DFT results

According to HSE06, Hg-site Cu (site 2 of 3) in Hg3Zn3Se2Te4 (Pmm2, No. 25) (on 1 of 6 sublattice sites) has a calculated widest gap near the Fermi level of 0.717 eV and a calculated gap between filled and empty levels of 0.000 eV.
At the HSE06 level, Zr3PtN (Cmcm, No. 63) (remark: doubtful: it includes the strain energy of another functional's geometry) shows a formation energy of -1.36 eV per atom.
According to MEAM (force field), Mn2CoNi12 (C2/m, No. 12) has a shear modulus (Hill average) of 82.59 GPa, a Young's modulus (Hill average) of 215.2 GPa, a highest zone-centre vibration of the computed cell of 297.7 cm⁻¹, an energy of mixing from CoNi4 and MnNi4 in the R-3m structure of -9.058 meV/atom, a Poisson's ratio (Hill average) of 0.303 and a longitudinal speed of sound in a polycrystal of 5.792 km/s.
According to PBEsol, the (10-10) face of MnCu4In (P63mc, No. 186) (thickness t = 12.7 Å) has a work function of 4.52 eV.
At the PBEsol level, the (1 0 0) face of ScPd5Ag2 (I4/mmm, No. 139) (thickness t = 8.0 Å) shows a work function of 4.63 eV.
According to r2SCAN, Ti4AgIn3 (Fmmm, No. 69) has a density of states within about 0.4 eV of the Fermi level of 0.955 states/eV per atom.
At the mBEEF level, the (11-20) face of CsCaInBr6 (P312, No. 149) (thickness t = 14.4 Å) shows an electron affinity of 4.29 eV.
At the r2SCAN level, HfGe3Si2N8 (C2/m, No. 12) shows a lattice constant a of 10.03 Å, a lattice constant b of 5.812 Å and a lattice constant c of 5.843 Å.
At the HSE06 level, Co-site Zn in Y5Co2Pt (Fmmm, No. 69) (on 1 of 8 sublattice sites) shows a substitution energy of -0.84 eV.
At the r2SCAN+rVV10 level, Mg4SnTe2Se3 (Cm, No. 8) (remark: doubtful: it includes the strain energy of another functional's geometry) shows a formation energy of -1.02 eV per atom.
According to mBEEF, the (0 1 0) face of Ge4S2SeTe (P21/m, No. 11) (thickness t = 9.8 Å) has an electron affinity of 4.27 eV.
At the PBEsol level, the (1 0 0) face of Cs2MgBr4 (I4/mmm, No. 139) (thickness t = 13.4 Å) shows a surface energy of 0.17 J/m².
According to PET-MAD-S 1.6 (machine-learned potential), Ba4Ga (I4/m) has a shear modulus (Hill average) of 9.32 GPa, a Young's modulus (Hill average) of 22.42 GPa, an elastic constant C11 of 20.83 GPa, an elastic constant C12 of 9.25 GPa, an elastic constant C13 of 4.75 GPa and an elastic constant C33 of 35.28 GPa.
According to HISS, the (101) surface of ZrW4Mo5 (P4/mmm) (6.2 Å film) (remark: doubtful: it includes the strain energy of another functional's geometry) has a surface energy of 3.84 J/m².
At the HISS level, AgInSe2 (Pna21, No. 33) shows a calculated band gap of 1.47 eV. As measured, AgInSe2 (chalcopyrite, I-42d) has a band gap of 1.24 eV (direct).
At the SevenNet-l3i5 (machine-learned potential) level, a neutral Ti monovacancy (site 2 of 2) in Ti2AlN (R3m, No. 160) (relative to the pure elements, supercell of 28 atoms) shows a formation energy of 2.83 eV.
According to PBEsol, the (1 0 0) face of MoPd3 (I4/mmm, No. 139) (thickness t = 7.7 Å) has a surface energy of 2.39 J/m².
According to PBEsol, Mo2RhNi (I4/mmm, No. 139) (remark: without LO-TO splitting) has a highest zone-center phonon of 228 cm⁻¹.
According to EAM (force field), Ti2MoWCo6Pt6 (I-42m) has a volume of 14.0 Å³ per atom.
At the HSE06 level, the (0 1 0) face of MnVSb2O8 (Cmmm, No. 65) (thickness t = 9.8 Å) shows an ionization energy of 6.53 eV.
According to r2SCAN, P-site Cl (6-fold site) in LaCo5P3 (Cmcm, No. 63) (on 1 of 12 sublattice sites) has a substitution energy of 3.00 eV.
According to HSE06, Pd5Ag4Zn (P4/mmm, No. 123) has a calculated band gap of 0.00 eV.
At the r2SCAN+rVV10 level, Y-site Lu in YFeC (P42/mmc, No. 131) (on 1 of 8 sublattice sites) shows a density of states within about 0.4 eV of the Fermi level of 0.640 states/eV per atom, a spin polarisation near the Fermi level of -44.47 %, a net spin moment of the cell of 12.71 μB and a largest spin moment on one atom of 1.861 μB.
According to rVV10, a neutral Mo monovacancy in MoVSe4 (Pmma, No. 51) (relative to the pure elements, supercell of 24 atoms) has a formation energy of 3.23 eV.
At the PBEsol level, the (1 1 0) face of Hf3Zr2CN4 (I4/mmm, No. 139) (thickness t = 4.5 Å) shows a mean distance to the nearest neighbour of 2.198 Å, a distance between the film's outermost nuclei of 2.326 Å and a shortest distance between two atoms of 2.161 Å.
According to MS0, a neutral Sn antisite on the Pd site in PdSnS (Pca21, No. 29) (relative to the pure elements, supercell of 24 atoms) (remark: doubtful: it includes the strain energy of another functional's geometry) has a formation energy of 2.03 eV.
According to rev-vdW-DF2, Sc4AsPSb2 (P4/mmm, No. 123) (remark: doubtful: it includes the strain energy of another functional's geometry) has an energy of mixing from Sc2AsSb and Sc2PSb in the P4/mmm structure of 2.045 meV/atom.
At the r2SCAN level, the (1 1 0) face of ordered Ta0.25Nb0.75Ru (P4/mmm, No. 123) (thickness t = 10.7 Å) shows a work function of 4.53 eV.
According to MS-PBEl, a neutral Pd monovacancy in Hf4PdCu (P4/mmm, No. 123) (54-atom host supercell) has a density of states within about 0.4 eV of the Fermi level of 0.652 states/eV per atom.
At the PET-OMat-S (machine-learned potential) level, As-site P in Cs2Al2As2O9 (P-1, No. 2) (on 1 of 8 sublattice sites) (remark: doubtful: the cell isn't fully relaxed) shows a substitution energy of -4.00 eV.
According to r2SCAN, a (100) film of ScAu8Ag2 (about 14 Å thick (on the ordered crystal's own axes), with Li for the outermost Ag) (remark: doubtful) has a density of states within about 0.2 eV of the Fermi level of 0.239 states/eV per atom.
According to PBE0-1/3, a neutral Th monovacancy in BaThP2O8 (C2/c, No. 15) (48-atom host supercell) has a calculated widest gap near the Fermi level of 5.722 eV, a calculated gap between filled and empty levels of 2.696 eV, a net spin moment of the cell of 4 μB and a largest spin moment on one atom of 0.656 μB.